Calculated properties

1T''-VTe<sub>2</sub> / r²SCAN+rVV10 / density of states within about 0.4 eV of the Fermi energy 0.587 states/eV per atom
Nb<sub>2</sub>W<sub>2</sub>CN<sub>2</sub> (P1, triclinic) / optB88-vdW / density of states within about 0.4 eV of the Fermi energy 0.348 states/eV per atom
Ca2ScIn9 (I4/mmm) / DFT-r2SCAN / density of states within about 0.4 eV of the Fermi energy 0.458 states/eV per atom
Hf<sub>3</sub>TiBi<sub>2</sub>As<sub>2</sub> (P-6m2, hexagonal) / vdW-DF3-opt1 / density of states within about 0.4 eV of the Fermi energy 0.385 states/eV per atom